Computed values

crystal & symmetry & system & method & remark & result \\
\hline
silylation channel of the gas-phase InCl$_{3}$ + SiH$_{4}$ reaction leading to In(SiH$_{3}$)Cl$_{2}$ + HCl & - & - & transition-state theory with Eckart tunneling on PBE0-D3(BJ)//ωB97X-D3(BJ) & not checked against measurements & log10 rate constant (cm3 molecule-1 s-1, 100 °C, high-P limit) -28.4; log10 rate constant (cm3 molecule-1 s-1, 200 °C, high-P limit) -25.1; log10 rate constant (cm3 molecule-1 s-1, 300 °C, high-P limit) -22.8; log10 rate constant (cm3 molecule-1 s-1, 400 °C, high-P limit) -21.2 \\
Ta5Sb4 & I4/m & r2SCAN structure & LAK + Boltzmann transport with a constant relaxation time & the same calculation in r2SCAN missed its lab check on Hall coefficients for a constant mean free path; a component's sign depends on the scattering that is assumed & ordinary Hall effect (OHE) coefficient in a weak a-axis magnetic field at 295 K (negative for electrons) -0.794 ×10⁻¹⁰ m³/C; 295 K low-field ordinary Hall coefficient (B along c, electrons negative, holes positive) -16.3 ×10⁻¹⁰ m³/C; ordinary Hall effect (OHE) coefficient averaged over orientations at 295 K (weak field, negative for electrons) -5.96 ×10⁻¹⁰ m³/C \\
product complex for the gas-phase ligand-exchange reaction Pt(CH$_{2}$CHCH$_{2}$)$_{2}$ + Al(CH$_{3}$)$_{3}$ → Pt(CH$_{2}$CHCH$_{2}$)(CH$_{3}$) + Al(CH$_{2}$CHCH$_{2}$)(CH$_{3}$)$_{2}$ & - & spin singlet & ωB97X-D3(BJ) & - & Pt–C separation for the bond that undergoes scission in the reaction 2.21 Å; Mayer bond order for the platinum–carbon bond that undergoes cleavage in the reaction 0.90; Al–C separation for the bond that undergoes scission in the reaction 2.84 Å; Mayer bond order for the aluminum–carbon bond that undergoes cleavage in the reaction 0.13; platinum–carbon distance for the bond that the reaction forms 2.08 Å; Mayer bond order of the new Pt–C bond made by the reaction 0.90 \\
amorphous multicomponent oxide with In, Ga and Zn cations in a mole ratio of 2:1:2 & - & O atom (bonded to 3 In and 1 Zn at 2.00 to 2.61 Å), melt-quench model no. 3, without defects & r2SCAN & such values missed their lab check; a learned potential made the glass & ¹⁷O quadrupole coupling constant (C_Q) 3.24 MHz; asymmetry parameter η of the electric field gradient tensor 0.40 \\
wurtzite AlN with Sc on 8.33% of the cation sites & - & (0001) film at -1% biaxial strain, one quasi-random Al44Sc4N48 cell & r2SCAN+rVV10 & - & Q$_{Bader}$(Al), mean 2.50 e; Q$_{Bader}$(Sc), mean 1.88 e; Q$_{Bader}$(N), mean -2.45 e \\
β-Si$_{3}$N$_{4}$ & - & interstitial Ir (Ir$_\text{i}$), total spin moment of 1 μB in the +2 charge state and 2 μB in the +1 charge state & HSE06 & a lower electronic state was found; the carrier changes its orbital on the way; such barriers missed their lab check, and real ones can be far lower & Marcus-theory energy barrier to electron capture, initial charge +2 2.14 eV; Marcus barrier for hole capture in charge state +1 0.04 eV \\
surface reaction CH$_{3}$C(C)C(CH$_{2}$)CH$_{3}$_ads → CH$_{3}$C(CH$_{2}$)C(C)CH$_{2}$_ads + H_ads on single-crystal Ru(10$\bar{1}$5) & - & - & harmonic transition-state theory on rev-vdW-DF2 & this method missed its lab check on barriers & base-10 logarithm of the forward reaction rate constant in s⁻¹ at 200 °C 12.1; base-10 logarithm of the forward reaction rate constant in s⁻¹ at 300 °C 12.2; base-10 logarithm of the forward reaction rate constant in s⁻¹ at 400 °C 12.3; log10 of the reverse rate coefficient in s⁻¹ per surface site at 300 °C, for unit coverages of the reacting species 7.6 \\
Cu2O(100) with 5.6 bridging OH per nm² (a model of copper's native oxide) & - & reaction [C2H5O]* + HfCl4 → Cl* + [C2H5O]HfCl3 at a full inhibitor layer of ethanol (bound by EtOH + OH* → C2H5O* + H2O; 5.6 per nm²), 1.43 nm² cell, gas at 10 Pa & transition-state theory on rev-vdW-DF2//r2SCAN+rVV10 & not checked against measurements; a higher saddle may lie on the way; an unconfirmed saddle; with estimated vibrations & k$_{B}$ T² d ln k/dT for the reaction from the adsorbed state at 250 °C 0.97 eV; decadic logarithm of the rate coefficient in s⁻¹ for reaction out of the adsorbed state at 250 °C 3.2; log10 of the reaction probability per surface collision at 250 °C -11.5 \\
SiO$_{2}$ (amorphous, 4.1 surface OH per nm²) & - & surface O atom (bonded to Si, and to Al of the adsorbate; 0.1 Å below the adsorbate-free surface's top heavy atom) beside reacted AlEt3 (split into C4H10Al (on O) and C2H5 (on Si)), surface coverage 0.69 nm⁻² & r2SCAN+rVV10 & one small patch, and a learned potential made the glass; the surface is metastable, as it has a lower form; other products may be lower & d(O–Si) 1.59 Å; O–Al bond length to the adsorbate 1.73 Å \\
gaseous SeMe & - & name: methylselenium & binary-encounter-Bethe (BEB) theory on Hartree-Fock orbitals with an ωB97M-V threshold & not checked against measurements & maximum of the total ionization cross section σ$_{ion}$(E) for electron collisions 7.28 Å²; E(σ$_{max}$) for electron-impact ionization 62 eV \\
alpha-MoTe$_{2}$ & - & substitutional Ge on the Te site (Ge$_\text{Te}$) & HSE06 & a lower state may be missing & emission linewidth at 300 K for hole capture by the -1 charge state 0.35 eV \\
O diffusion toward the bulk at the Si-terminated TaSi$_{2}$(10$\bar{1}$2) surface & - & oxygen at 1.0 atoms per nm², moving from its lowest energy minimum at depths up to 2.15 Å to its lowest at depths of 2.15 to 4.3 Å & RPBE on rescaled rev-vdW-DF2 geometries & not checked against measurements & zero-point-exclusive overall barrier height 0.76 eV \\
TiCuGe & Pnma, orthorhombic & r2SCAN-optimized geometry with lattice parameters b < a < c & r2SCAN+SOC & - & mean Fermi velocity v$_{F}$ 2.52 ×10⁵ m/s \\
InGaZnO$_{4}$ & P2/m, monoclinic & Hf-O pair (Hf$_\text{In}$–O$_\text{i}$), Ga and Zn ordered in rows, charge 0, spin 1/2, on the In site with 6 O at a mean 2.19 Å, about Cs symmetry, nucleus: O with 1 Zn at 1.98 Å and 3 In at 2.09 to 2.21 Å, 2.51 Å from the atom with the most spin, mean of 2 alike & r2SCAN on HSE06 geometries & this charge is never the stable one; in a test radical the isotropic part was over 25% off the all-electron value & ¹⁷O hyperfine coupling (A$_{xx}$ + A$_{yy}$ + A$_{zz}$)/3 -16.3 MHz; electron–nuclear dipolar coupling constant T for ¹⁷O (A∥ = A$_{iso}$ + 2T) -5.85 MHz \\
clean α-Al$_{2}$O$_{3}$(0001) surface & - & etch step *OH + *OH → *O + H2O(g) (H2O forming from OH and a neighbouring OH; once the site has reacted with 2 HBr), simulation cell of 1.37 nm² & RPBE//r2SCAN+rVV10 & not checked against measurements; the initial surface may have a lower form & activation barrier 1.13 eV; effective barrier (largest energy rise from an earlier to a later state along the pathway, including desorption) 1.60 eV \\
an adlayer of atomic H on Si-terminated NiSi2(111) & - & 1.15 nm² cell & r2SCAN+rVV10//rev-vdW-DF2 & not checked against measurements & average formation energy per adsorbate with respect to H$_{2}$ gas, 0.9 adsorbates/nm² -0.42 eV; average formation energy per adsorbate with respect to H$_{2}$ gas, 2.6 adsorbates/nm² -0.40 eV; average formation energy per adsorbate with respect to H$_{2}$ gas, 5.2 adsorbates/nm² -0.38 eV; average formation energy per adsorbate with respect to H$_{2}$ gas, 7.8 adsorbates/nm² -0.38 eV; average formation energy per adsorbate with respect to H$_{2}$ gas, 10.4 adsorbates/nm² -0.27 eV; average formation energy per adsorbate with respect to H$_{2}$ gas, 13.0 adsorbates/nm² -0.18 eV \\